DFT results

| compound | space group | theory | result |
|---|---|---|---|
| Ca2CuGa7 | P4mm | r2SCAN meta-GGA | bulk modulus 68 GPa |
| orthorhombic Fr₂Pd₃Te₄ | Fmmm | r2SCAN+rVV10 | energy above hull (E_hull) 0.0 meV/atom; ρ 6.99 g/cm^3; SOC-corrected formation energy -0.723 eV per atom |
| rhombohedral SrMg(SO₄)₂ | R-3 | HSE06 hybrid DFT | computed minimum direct energy gap 8.27 eV; computed SOC-corrected band gap 8.21 eV |
| rhombohedral Li₂UZrO₆ | R3 | r2SCAN shifted to the HSE06 gap | direct absorption edge (α = 1 μm⁻¹) 3.97 eV; computed optical absorption onset relative to Eg 0.07 eV; direct absorption edge (α = 10 μm⁻¹) 4.75 eV; direct-transition absorption coefficient α(589 nm) 0.00 per μm; limiting efficiency of a 0.5-micrometre-thick solar cell based on the direct absorption spectrum 0.0 % |